With HSE06-D3(BJ)//r2SCAN+rVV10, we obtain for a neutral Te atom on Sb's site in clean AlSb(110) (1.61 nm² cell) (remark: r2SCAN+rVV10 missed its lab check; its electronic state is in doubt; may include the trapping of the dopant's carrier; the reference's carrier lies at the surface, so it depends on that one's depth) a surface segregation energy from the 6th atomic layer, negative if favorable of -0.83 eV, a segregation energy from the sixth atomic layer to the second atomic layer, negative if favourable of -0.13 eV, an energy change on moving the atom from the sixth layer to the third layer of -0.29 eV and a segregation energy to the 4th atomic layer from the 6th (negative = energetically favored) of -0.22 eV.
With r2SCAN, we obtain for Sc at the Ru position in RuAl in Pm3̄m a q_Bader(Sc) of 1.42 e, a local magnetic moment on Sc of 0 μB, a defect relaxation volume of 9.0 Å3, a minimum Sc-Al distance of 2.77 Å and a minimum Sc-Ru distance of 2.88 Å.
With LC-ωPBE-D3(BJ)/SMD//B3LYP-D4, we obtain for H₃PO₄-mediated Cd–Te bond scission in the CdTe model cluster Cd(OH)(H₂O)₂-TeH in water (1 M etchant, 3 more waters treated explicitly, bond from the metal to the incoming group forms first) (remark: this method missed its lab check; the change with temperature is unreliable; the metal has fewer neighbors than in many solids, so may react far more easily than its film; the metal may hold too few waters; ωB97M-V's barriers on metals are below measured ones) a lg(k/s⁻¹) per bond from Eyring theory at 80 °C and c(etchant) = 1 mol/L of 4.8 and a lg(k/s⁻¹) per bond from Eyring theory at 160 °C and c(etchant) = 1 mol/L of 6.7.
With RPBE//r2SCAN+rVV10, we obtain for the reaction O(g) → O(surface) on Ir(100) + 6.8 O/nm² (adsorbed on the bare surface) (1.18 nm² surface cell) (remark: r2SCAN+rVV10 missed its lab check) a mean ΔE_rxn from zero up to this coverage of -4.56 eV.
Calculations on an O atom (bonded to 2 In and 1 Ga at 1.81 to 2.17 Å) in amorphous In-Ga mixed oxide with a molar In-to-Ga ratio of 1:1 (pristine, quenched model 8) with r2SCAN with semicore states (remark: such values missed their lab check; a learned potential made the glass; the sign means little, as η is near 1) yield a C_Q(¹⁷O) of 2.63 MHz.
With HSE06, we obtain for Ge on Si's site next to Pt on Si's site in diamond cubic Si in Fd-3m (net spin 0 μB at charge 0 and 1 μB at charge -1) (remark: the spin is unsure; the pair isn't bound at some charges) an acceptor ionization energy (0/−) of 0.93 eV and an E_CBM - E(0/−) of 0.21 eV.
With transition-state theory on RPBE//r2SCAN+rVV10, we obtain for the etch step *RuO3 + *Cl → RuO3Cl(g) (the Ru is an adatom, and takes Cl from the terrace) on Ru(101̄0) with a terrace Cl density of 1.1 per nm² (0.92 nm² surface cell) (remark: not checked against measurements; its electronic state is in doubt; r2SCAN+rVV10's magnetism here may be an artefact; the products lie above the transition state; the saddle may be that of another motion) a log10(k/s⁻¹) for barrier crossing at 25 °C of 4.3, a log10(k/s⁻¹) for barrier crossing at 250 °C of 7.9 and a log10(k/s⁻¹) for barrier crossing at 600 °C of 9.8.
With LDA on rescaled PBEsol geometries, we obtain for molybdenum as a solute on the (111) face of Rh in Fm3̄m (Mo dopant occupying a surface Rh lattice site in the middle of the terrace, one dopant per 8.0 Å step length, non-reconstructed (332) vicinal slab, 12.3 Å terraces, close-packed B-step with a triangular microfacet) a local magnetic moment on Mo of 0.0 μB.